First-principles data

According to r2SCAN+rVV10, Nb3SeS3 [P6_3/m] has a K_0 of 90 GPa.
At the r2SCAN+rVV10 level, GeSe2 [P42/nmc] shows a K_0 of 32 GPa.
According to r2SCAN, Ca2PtTiO6 (calcium platinum titanium oxide) [P2_1/c] has a K_0 of 189 GPa.
According to r2SCAN+rVV10, RbAgSe4 (rubidium silver selenide) [P2_12_12_1] has a K_0 of 20 GPa.
At the r2SCAN level, Sr24Hf3WO32 (strontium hafnium tungsten oxide) [P4/mmm] shows a K_0 of 94 GPa.
According to r2SCAN, Ti4MoGe3 (titanium molybdenum germanide) [P6_322] has a K_0 of 155 GPa.
According to r2SCAN, L12 Al3Lu has a K_0 of 88 GPa.
According to r2SCAN, Ti5ON4 [Immm] has a K_0 of 280 GPa.